Calculated properties

Formula; Case; Method; Remark; Result
amorphous In-Zn mixed oxide with a molar In-to-Zn ratio of 1:3; O atom (neighbours Zn at 1.87 Å (which has 4 O), Zn at 1.96 Å (4 O), In at 2.03 Å (5 O)), defect-free, quenched sample 3, 1 eV broadening, energy scale calibrated to ZnO's measured peak; r2SCAN with a full core hole; "such values missed their lab check; a learned potential made the glass"; "onset of the O K-edge absorption (where the cross-section reaches 0.25 Mb) 530.99 eV; centroid of the O K-edge absorption (over 528 to 548 eV) 538.69 eV; peak energy of the O K-edge absorption (1st of 3 peaks) 533.2 eV; peak energy of the O K-edge absorption (2nd of 3 peaks) 536.9 eV; peak energy of the O K-edge absorption (3rd of 3 peaks) 545.7 eV"
amorphous Ga2O3; O atom (neighbours Ga at 1.83 Å (which has 4 O), Ga at 1.87 Å (4 O), Ga at 1.92 Å (5 O)), defect-free, quenched sample 2, 1 eV broadening, energy scale calibrated to ZnO's measured peak; r2SCAN with a full core hole; "such values missed their lab check; a learned potential made the glass"; "onset of the O K-edge absorption (where the cross-section reaches 0.25 Mb) 533.02 eV; centroid of the O K-edge absorption (over 528 to 548 eV) 539.24 eV; peak energy of the O K-edge absorption (1st of 4 peaks) 534.9 eV; peak energy of the O K-edge absorption (2nd of 4 peaks) 536.8 eV; peak energy of the O K-edge absorption (3rd of 4 peaks) 539.2 eV; peak energy of the O K-edge absorption (4th of 4 peaks) 541.4 eV"
non-crystalline In–Ga–Zn oxide with [In]:[Ga]:[Zn] = 1:2:1; O atom (neighbours Ga at 1.83 Å (which has 4 O), Zn at 1.99 Å (4 O), In at 2.13 Å (5 O)), defect-free, quenched sample 2, rearranged to a lower form, 1 eV broadening, energy scale calibrated to ZnO's measured peak; r2SCAN with a full core hole; "such values missed their lab check; a learned potential made the glass"; "onset of the O K-edge absorption (where the cross-section reaches 0.25 Mb) 531.88 eV; centroid of the O K-edge absorption (over 528 to 548 eV) 538.31 eV; peak energy of the O K-edge absorption (1st of 2 peaks) 533.3 eV; peak energy of the O K-edge absorption (2nd of 2 peaks) 537.5 eV"
amorphous InGaZnO4; O atom (neighbours Zn at 1.95 Å (which has 5 O), In at 2.07 Å (5 O), In at 2.08 Å (6 O)), defect-free, quenched sample 7, 1 eV broadening, energy scale calibrated to ZnO's measured peak; r2SCAN with half a core hole; "such values missed their lab check; a learned potential made the glass"; "onset of the O K-edge absorption (where the cross-section reaches 0.25 Mb) 530.96 eV; centroid of the O K-edge absorption (over 528 to 548 eV) 538.48 eV; peak energy of the O K-edge absorption (1st of 5 peaks) 533.3 eV; peak energy of the O K-edge absorption (2nd of 5 peaks) 534.7 eV; peak energy of the O K-edge absorption (3rd of 5 peaks) 538.4 eV; peak energy of the O K-edge absorption (4th of 5 peaks) 540.6 eV"
non-crystalline In–Ga–Zn oxide with [In]:[Ga]:[Zn] = 5:1:3; "O atom (neighbours Ga at 1.87 Å (which has 4 O), Zn at 1.88 Å (3 O), Zn at 1.91 Å (4 O); 2.86 Å from the defect) at an O vacancy (charge +2; the missing O was bonded to 2 In and 2 Zn; nearest metals In at 2.4 Å, Zn at 2.5 Å, Zn at 2.5 Å, In at 2.7 Å and Zn at 3.0 Å), 1 eV broadening, energy scale calibrated to ZnO's measured peak"; LAK with a full core hole on r2SCAN geometries; "such values missed their lab check; a learned potential made the glass"; "onset of the O K-edge absorption (where the cross-section reaches 0.25 Mb) 531.69 eV; centroid of the O K-edge absorption (over 528 to 548 eV) 538.56 eV; peak energy of the O K-edge absorption (1st of 4 peaks) 535.0 eV; peak energy of the O K-edge absorption (2nd of 4 peaks) 537.9 eV; peak energy of the O K-edge absorption (3rd of 4 peaks) 540.4 eV; peak energy of the O K-edge absorption (4th of 4 peaks) 545.0 eV"
non-crystalline In–Ga–Zn oxide with [In]:[Ga]:[Zn] = 3:1:1; O atom (neighbours Ga at 2.01 Å (which has 5 O), In at 2.20 Å (5 O), In at 2.20 Å (5 O), In at 2.27 Å (5 O)), defect-free, quenched sample 3, 1 eV broadening, energy scale calibrated to ZnO's measured peak; r2SCAN with half a core hole; "such values missed their lab check; a learned potential made the glass"; "onset of the O K-edge absorption (where the cross-section reaches 0.25 Mb) 531.58 eV; centroid of the O K-edge absorption (over 528 to 548 eV) 538.67 eV; peak energy of the O K-edge absorption (1st of 5 peaks) 533.1 eV; peak energy of the O K-edge absorption (2nd of 5 peaks) 534.8 eV; peak energy of the O K-edge absorption (3rd of 5 peaks) 536.3 eV; peak energy of the O K-edge absorption (4th of 5 peaks) 538.8 eV"
non-crystalline In–Ga–Zn oxide with [In]:[Ga]:[Zn] = 4:2:3; O atom (neighbours Ga at 1.86 Å (which has 4 O), Ga at 1.87 Å (4 O), In at 2.18 Å (6 O)), defect-free, quenched sample 3, 1 eV broadening, energy scale calibrated to ZnO's measured peak; LAK with a full core hole on r2SCAN geometries; "such values missed their lab check; a learned potential made the glass"; "onset of the O K-edge absorption (where the cross-section reaches 0.25 Mb) 532.38 eV; centroid of the O K-edge absorption (over 528 to 548 eV) 538.62 eV; peak energy of the O K-edge absorption (1st of 3 peaks) 534.7 eV; peak energy of the O K-edge absorption (2nd of 3 peaks) 538.2 eV; peak energy of the O K-edge absorption (3rd of 3 peaks) 544.5 eV"
In2O3 in the amorphous phase; O atom (neighbours In at 2.09 Å (which has 5 O), In at 2.09 Å (6 O), In at 2.11 Å (5 O)), defect-free, quenched sample 1, 1 eV broadening, energy scale calibrated to ZnO's measured peak; LAK with a full core hole on r2SCAN geometries; "such values missed their lab check; a learned potential made the glass"; "onset of the O K-edge absorption (where the cross-section reaches 0.25 Mb) 530.98 eV; centroid of the O K-edge absorption (over 528 to 548 eV) 538.20 eV; peak energy of the O K-edge absorption (1st of 2 peaks) 533.2 eV; peak energy of the O K-edge absorption (2nd of 2 peaks) 537.8 eV"
non-crystalline In–Ga–Zn oxide with [In]:[Ga]:[Zn] = 1:1:2; O atom (neighbours Zn at 1.94 Å (which has 4 O), Zn at 2.02 Å (4 O), Zn at 2.05 Å (4 O), In at 2.14 Å (6 O)), defect-free, quenched sample 4, 1 eV broadening, energy scale calibrated to ZnO's measured peak; LAK with a full core hole on r2SCAN geometries; "such values missed their lab check; a learned potential made the glass"; "onset of the O K-edge absorption (where the cross-section reaches 0.25 Mb) 532.21 eV; centroid of the O K-edge absorption (over 528 to 548 eV) 538.37 eV; peak energy of the O K-edge absorption (1st of 3 peaks) 534.1 eV; peak energy of the O K-edge absorption (2nd of 3 peaks) 538.9 eV; peak energy of the O K-edge absorption (3rd of 3 peaks) 541.7 eV"
non-crystalline In–Ga–Zn oxide with [In]:[Ga]:[Zn] = 5:1:6; mean spectrum of 8 random O atoms, defect-free, quenched sample 4, 1 eV broadening, energy scale calibrated to ZnO's measured peak; r2SCAN with a full core hole; "such values missed their lab check; a learned potential made the glass"; "onset of the O K-edge absorption (where the cross-section reaches 0.25 Mb) 531.63 eV; centroid of the O K-edge absorption (over 528 to 548 eV) 538.45 eV; peak energy of the O K-edge absorption (1st of 2 peaks) 533.5 eV; peak energy of the O K-edge absorption (2nd of 2 peaks) 535.3 eV"
non-crystalline In–Ga–Zn oxide with [In]:[Ga]:[Zn] = 10:1:1; "O atom (neighbours In at 2.03 Å (which has 4 O), In at 2.15 Å (5 O), In at 2.36 Å (6 O); 1.37 Å from the defect) at an O vacancy (charge +2; the missing O was bonded to 3 In; nearest metals In at 2.1 Å, In at 2.3 Å, In at 2.5 Å, In at 2.9 Å and In at 3.4 Å), 1 eV broadening, energy scale calibrated to ZnO's measured peak"; r2SCAN with half a core hole; "such values missed their lab check; a learned potential made the glass"; "onset of the O K-edge absorption (where the cross-section reaches 0.25 Mb) 530.50 eV; centroid of the O K-edge absorption (over 528 to 548 eV) 537.95 eV; peak energy of the O K-edge absorption (1st of 2 peaks) 533.3 eV; peak energy of the O K-edge absorption (2nd of 2 peaks) 546.3 eV"
non-crystalline In–Ga–Zn oxide with [In]:[Ga]:[Zn] = 1:1:4; O atom (neighbours Ga at 1.82 Å (which has 4 O), Zn at 1.98 Å (4 O), Zn at 2.04 Å (4 O), Zn at 2.13 Å (5 O)), defect-free, quenched sample 3, 1 eV broadening, energy scale calibrated to ZnO's measured peak; r2SCAN with half a core hole; "such values missed their lab check; a learned potential made the glass"; "onset of the O K-edge absorption (where the cross-section reaches 0.25 Mb) 532.32 eV; centroid of the O K-edge absorption (over 528 to 548 eV) 539.14 eV; peak energy of the O K-edge absorption (1st of 3 peaks) 535.9 eV; peak energy of the O K-edge absorption (2nd of 3 peaks) 538.6 eV; peak energy of the O K-edge absorption (3rd of 3 peaks) 547.4 eV"